Computed values

DD-PBE0 on HSE06 geometries gives the Si–W complex (Si_Hf–W_Hf) in monoclinic HfO2 [P2_1/c] (charge +1, spin 1/2, about C1 symmetry, nucleus: O with 1 W at 1.91 Å and 2 Hf at 2.23 to 2.28 Å, 1.91 Å from the atom with the most spin) a ¹⁷O Fermi contact term of 1.66 MHz, a uniaxial hyperfine constant b of the oxygen-17 nucleus (A∥ = a + 2b) of -5.33 MHz, a CQ(¹⁷O) of 2.11 MHz and a N↑ − N↓ in the atom's Voronoi cell of 0.024 electrons.
HSE06 hybrid DFT gives the N–N complex (N_O–N_O) in monoclinic ZrO2 (charge +3, spin 1/2, on the O site with 3 Zr at a mean 2.09 Å and the O site with 3 Zr at a mean 2.09 Å, about C1 symmetry, nucleus: O with 4 Zr at 2.13 to 2.33 Å, 2.83 Å from the atom with the most spin) a ¹⁷O Fermi contact term of -2.42 MHz, a uniaxial hyperfine constant b of the oxygen-17 nucleus (A∥ = a + 2b) of -2.32 MHz, a CQ(¹⁷O) of 0.85 MHz, a η of 0.16, a N↑ − N↓ in the atom's Voronoi cell of 0.015 electrons and a l = 1 component of the spin population in the atom's PAW sphere of 0.009 electrons.
r2SCAN on HSE06 geometries predicts that the Si–Si complex (Si_Al–Si_Al) in theta-Al2O3 (charge -1, spin 1/2, on the Al site with 4 O at a mean 1.77 Å and the Al site with 6 O at a mean 1.93 Å, about Cs symmetry, nucleus: O with 3 Al at 1.77 to 1.82 Å, 3.25 Å from the atom with the most spin) (remark: this charge is never the stable one; in a test radical the isotropic part was over 25% off the all-electron value) has a ¹⁷O Fermi contact term of -71.7 MHz and a uniaxial hyperfine constant b of the oxygen-17 nucleus (A∥ = a + 2b) of -8.05 MHz.